First-principles data

Q: What does r²SCAN+rVV10 give for K2PbSeSO8 (R3m) (remark: doubtful: the cell and its end members may not have kept one structure)?
A: The ΔH_mix relative to K2PbS2O8 (R-3m) and K2PbSe2O8 (R-3m) is 4.186 meV/atom.